When fluorite-type GeO2 is calculated with MACE-MPA-0 (machine-learned potential), the energy relative to the rutile structure is 560.9 meV/atom.
When 3C-SiC (space group F-43m) (+1.5% uniaxial strain along [111]) is calculated with DFT-r2SCAN, the energy relative to the unstrained cell is 3.925 meV/atom and the uniaxial stress, positive in tension is 8.210 GPa.